Computed values

r2SCAN predicts that ZnAlON (Pmc21) has a shear elastic modulus of 79 GPa and a Young's modulus E of 206 GPa. r2SCAN gives Al6NdLa (P-6m2) a shear elastic modulus of 43 GPa and a Young's modulus E of 107 GPa. r2SCAN+rVV10 gives Cu3Li2Ge (R-3m) a shear elastic modulus of 44 GPa and a Young's modulus E of 112 GPa. r2SCAN gives AlGe (Pbca) a shear elastic modulus of 50 GPa and a Young's modulus E of 121 GPa. r2SCAN gives Zr8O2N3 (C2/m) a shear elastic modulus of 109 GPa and a Young's modulus E of 274 GPa. r2SCAN predicts that Lu24Cu7FeO48 (P-1) has a shear elastic modulus of 76 GPa and a Young's modulus E of 198 GPa. r2SCAN+rVV10 gives Pb4SnTeS4 (R3m) a shear elastic modulus of 31 GPa and a Young's modulus E of 78 GPa. r2SCAN+rVV10 predicts that N2S4O2 (P-1) has a shear elastic modulus of 7 GPa and a Young's modulus E of 18 GPa.